Simulation summary

formula & space group & method & result \\
\hline
Zn$_3$P$_2$F$_2$ & P2, No. 3 & r2SCAN+rVV10 & density 4.39 g/cm³; energy above competing phases 59 meV/atom; cohesive energy 3.21 eV/atom \\
BeCrO4 & I-4 & r2SCAN & formation energy -2.1 eV per atom \\
YSc2Se3Cl3 & P2/c & r2SCAN+rVV10 & exfoliation energy 14.2 meV/Å² \\
AuSbI3Br & P1 & r2SCAN & volume 41 Å³ per atom \\
LaCdI$_5$ & C2/m, No. 12 & HSE06+D3 & formation energy -1.3 eV per atom \\
Tc2Pt2B & P3m1 & r2SCANh & largest atomic moment 0.24 μB; magnetisation 0.10 T \\
AlAsO4 & I-4 & HSE06 & computed band gap 6.6 eV \\
Hf$_2$Nb$_4$Pt & I4/mmm, No. 139 & r2SCAN & volume 18 Å³ per atom \\
BeGa$_2$O$_4$ & I-42d, No. 122 & r2SCAN & formation energy -2.3 eV per atom \\
ordered Ba$_{0.5}$Ca$_{0.5}$LuF$_5$ & I4/mmm, No. 139 & r2SCAN & formation energy -4.3 eV per atom \\
Ti$_2$OsRh & Fm-3m, No. 225 & PBEsol & computed band gap 0.0 eV \\
NiPt$_2$Cu & P4/mmm, No. 123 & r2SCAN & formation energy -0.1 eV per atom \\